[PBEsol] WVC2 [P-3m1]: density = 10.99 g/cm³, average nearest-neighbor distance = 2.131 Å, a-axis lattice constant = 2.878 Å, c lattice constant = 5.450 Å, mean bond length between the W site and its 6 nearest neighbours = 2.186 Å
[PBEsol] KAuTe [P63/mmc]: density = 6.552 g/cm³, average nearest-neighbor distance = 3.008 Å, a-axis lattice constant = 4.665 Å, c lattice constant = 9.781 Å, mean bond length between the K site and its 12 nearest neighbours = 3.638 Å; vs measured: a = 4.646, c = 9.744 Å (InNi2 (filled NiAs) type)